DFT results

Task: estimate the r2SCAN result for a Zn atom (bonded to 3 O; to 4 O without the defect; 2.74 Å from the defect) at an O vacancy holding one H (charge +1; as H on metal; the missing O was bonded to 1 Ga and 3 Zn; nearest metals Ga at 1.8 Å, Zn at 2.0 Å, Zn at 2.5 Å, Zn at 2.7 Å and Ga at 3.2 Å) in amorphous GaZnO_x (Ga/Zn = 1/5) (remark: not checked against measurements; a learned potential made the glass; without the cell's charged background, about 0.2 eV higher per unit of positive charge; with the core hole its sign may differ).
Answer: initial-state ΔBE(Zn 1s) vs. the Zn mean in the defect-free film 0.49 eV and defect-induced initial-state shift in the Zn 1s binding energy of the same atom 0.71 eV

Task: estimate the r2SCAN result for a Zn atom (neighbours O at 1.94, 1.95 and 1.99 Å; H at 1.80 Å; nearest metal Zn at 2.92 Å; 1.8 Å from the defect) at an O vacancy holding one H (charge -1; as H on metal; the missing O was bonded to 2 In and 2 Zn; nearest metals Zn at 1.8 Å, In at 1.8 Å, Zn at 2.3 Å, In at 2.3 Å and Zn at 3.3 Å) in amorphous InZnO_x (In/Zn = 2/1) (remark: not checked against measurements; a learned potential made the glass; the structure isn't a minimum in HSE06; it may ionize in a larger cell; metals trap two of the electrons, and in HSE06 such forms are almost never as stable as charge +1; without the cell's charged background, about 0.2 eV higher per unit of positive charge; with the core hole its sign may differ).
Answer: initial-state ΔBE(Zn 1s) vs. the Zn mean in the defect-free film 0.59 eV and defect-induced initial-state shift in the Zn 1s binding energy of the same atom 0.67 eV